Simulation summary

* Te6 Ti2 Zr1 in #162, 2D slab, layer count 2: SCAN+rVV10 (remark: doubtful) vacuum work function 4.99 eV
* Ir2 Si1 in #225, (111) slab, thickness t = 12.9 Å: HSEsol vacuum work function 5.47 eV
* Au2 Ba5 Rh1 in #55, (100) slab, thickness t = 9.0 Å: DFT (PBEsol) vacuum work function 2.34 eV
* As1 Ba1 O6 Sb1 in #149: MACE-MPA-0 (machine-learned potential) arithmetic mean of the Voigt and Reuss shear moduli 47.10 GPa, isotropic Young's modulus in the Voigt–Reuss–Hill (VRH) scheme 120.8 GPa, C11 221.6 GPa, C12 94.44 GPa, C13 40.84 GPa, C33 109.2 GPa
* La1 Pb2 Ru2 Si2 Y1 in #2: SG4 near-Fermi-level density of states (DOS, window half-width ≈ 0.4 eV) 0.429 states/eV per atom
* Hf3Ti2Sb3 in P63/mcm, neutral Sb-on-Ti antisite, 32-atom cell, from the pure elements: OFR2 (remark: doubtful: it includes the strain energy of another functional's geometry) ΔE_f 3.19 eV
* indium bismuthide in #129, (100) slab, thickness t = 7.3 Å: DFT (PBEsol) (remark: doubtful) near-Fermi-level density of states (DOS, window half-width ≈ 0.2 eV) 0.534 states/eV per atom
* Fe1 Ni5 in #123: DFT (PBEsol) formation energy from the elements -0.02 eV/atom
* Ag2 Ba4 N1 in #11, (010) slab, thickness t = 3.8 Å: MS-PBEl (remark: doubtful: the cells may differ in a second way, such as a distortion that only some of them made, so their differences needn't come from the stated change) vacuum work function 2.19 eV
* Ni1 Ru1 Si2 Ta2 in #160, neutral point defect V_Ta (next to 1 Ni and 3 Ru), 24-atom supercell, elemental reference states: hybrid DFT (HSE06) (remark: doubtful: it includes the strain energy of another functional's geometry) ΔE_f 3.54 eV
* Mg3 Pb4 Se7 in #12: PET-OMAD-S (machine-learned potential) arithmetic mean of the Voigt and Reuss shear moduli 26.59 GPa, isotropic Young's modulus in the Voigt–Reuss–Hill (VRH) scheme 67.62 GPa, ν_VRH 0.272, polycrystalline longitudinal sound velocity 3.506 km s⁻¹, v_t (polycrystal) 1.963 km s⁻¹, Debye temperature derived from elastic moduli 222.5 K
* Ni3 Pt1 in #166, (10-10) slab, thickness t = 4.5 Å: BEEF-vdW vacuum work function 5.19 eV
* beta-cobalt aluminide, point defect B_Al, B doping level: 3.12%: v2-sregTM (remark: doubtful: the k-mesh, or the interpolation on it, may be too coarse) near-Fermi-level density of states (DOS, window half-width ≈ 0.4 eV) 0.454 states/eV per atom
* Ag1 Cu9 in #47, (110) slab, thickness t = 6.3 Å: hybrid DFT (HSE06) (remark: doubtful: it includes the strain energy of another functional's geometry) surface energy σ 1.18 J m-2
* TaNbSnTe6 in Cm: optB86b-vdW (remark: doubtful: it includes the strain energy of another functional's geometry) formation energy from the elements -0.30 eV/atom
* Au1 Ca2 Pd3 in #166, neutral point defect Ca_Au, 24-atom supercell, elemental reference states: hybrid DFT (HSE06) (remark: doubtful: it includes the strain energy of another functional's geometry) ΔE_f 1.35 eV